DFT results

HSE06@PBE run on tetragonal CaLi2SiO4 (space group I-42m), (100) slab, 5.0-Å-thick slab finished: VBM depth below vacuum = 7.9 eV
PBE+D3(BJ) run on orthorhombic Al2GaSr2Ge (space group Pmm2) finished: N(E) within ~0.4 eV of E_F = 0.358 states/eV per atom
r2SCAN run on rhombohedral In2CO (space group R3m), (11-20) slab, 9.2-Å-thick slab (remark: doubtful: it includes the strain energy of another functional's geometry) finished: surface energy γ = 1.0 J/m^2
PBEsol run on rhombohedral ordered GeS0.2Se0.4Te0.4 (space group R3m), (11-20) slab, 8.0-Å-thick slab finished: avg. NN distance r_NN = 2.597 angstrom, slab thickness between the outermost nuclei = 6.513 angstrom, separation of the closest pair of atoms = 2.419 angstrom
PBEsol run on tetragonal GeC3 (space group P-4m2) finished: volume per atom = 9 Å3/atom
SevenNet-l3i5 (machine-learned potential) run on monoclinic ordered Hf0.5Zr0.5Sn0.5Ge0.5O4 (space group Pm) finished: bulk modulus B_0 = 196 GPa
PBE+D3(BJ) run on monoclinic NbYSe4 (space group P2/m), freestanding sheet, 1L finished: avg. NN distance r_NN = 2.632 angstrom, vertical height h between the lowest and highest atoms = 3.256 angstrom, lattice parameter along the a axis = 3.686 angstrom, unit-cell edge length b = 6.671 angstrom
PET-OMat-S+D3(BJ) (machine-learned potential) run on hexagonal MoSeTe (space group P-6m2), Br at the Se position (BrSe), sublattice concentration 1/8 finished: substitutional energy = 0.6 eV
PBEsol run on C14 Laves phase CaLi2 (space group P63/mmc), (10-10) surface, 15.9 Å film finished: avg. NN distance r_NN = 3.189 angstrom, slab thickness between the outermost nuclei = 14.04 angstrom, separation of the closest pair of atoms = 3.002 angstrom
LDA run on monoclinic ordered Ga0.4Al0.6As0.4P0.6 (space group Cm) finished: volume per atom = 21 Å3/atom
PBE run on orthorhombic MoW2Si6 (space group C222), (001) slab, 19.8-Å-thick slab finished: surface energy γ = 2.0 J/m^2
PBE run on hexagonal ordered Ge1.5Si1.5N4 (space group P-6), neutral N vacancy (VN) (next to 2 Ge and 1 Si), 28-atom cell, chemical potentials of the pure elements finished: formation enthalpy = 2.9 eV
PBE run on monoclinic AlSc5N6 (space group C2/m), (100) slab, 13.4-Å-thick slab finished: VBM depth below vacuum = 3.3 eV
PBEsol run on monoclinic Al3Pd2 (space group C2/m), neutral antisite Al on the Pd sublattice (AlPd), 30-atom simulation cell, -1.5% equibiaxial strain parallel to (11-20) finished: mean radial shift ⟨Δr⟩ of the defect's first neighbours (negative if inward) = 0.048 angstrom, maximum change in position of a host atom = 0.190 angstrom
MEAM (force field) run on hexagonal close-packed Y, (10-11) slab, 13.6-Å-thick slab finished: surface energy γ = 1.7 J/m^2
PBE+D3(BJ) run on monoclinic ordered MoS0.25Se1.75 (space group Cm), neutral Mo vacancy (VMo) (site 4 of 4), supercell of 24 atoms finished: mean radial shift ⟨Δr⟩ of the defect's first neighbours (negative if inward) = -0.014 angstrom, maximum change in position of a host atom = 0.504 angstrom
PBE+D3 run on trigonal ordered Ge1.5Si1.5C (space group P3m1), Al at the Ge position (AlGe) (next to 1 Ge and 3 Si), sublattice concentration 1/12 (remark: doubtful: it includes the strain energy of another functional's geometry) finished: substitutional energy = 0.3 eV
PBEsol run on La2FeAlO6 (space group R-3) finished: largest local magnetic moment (spin contribution) = 0.879 Bohr magnetons
PBE run on YSc2AlN4 (space group P2/m) finished: S-wave velocity of the polycrystalline material = 5.211 km s⁻¹, Debye temperature from elastic constants = 755.8 K
PBEsol run on orthorhombic ordered Nb0.5Ta0.5 (space group Cmmm) finished: N(E) within ~0.2 eV of E_F = 1.382 states/eV per atom, average v_F = 5.438 10⁵ m/s
PET-OMat-S (machine-learned potential) run on NbV2SnO8 (space group Immm) finished: Debye temperature from elastic constants = 602.5 K
LDA run on NiZnSn2 (space group P-3m1), (11-20) surface, 6.2 Å film finished: calculated band gap = 0.0 eV
r2SCAN run on tetragonal ordered ZnS0.8Te0.2 (space group I-4m2) finished: electron band mass = 0.18 m_0
r2SCAN run on triclinic GaAlIn4P2As4 (space group P1) finished: hole effective mass m_h* harmonically averaged over directions = 0.135 m_0, energy relative to the composition-weighted average of In2GaPAs2 and In2AlPAs2 in their Cm forms = 0.427 meV per atom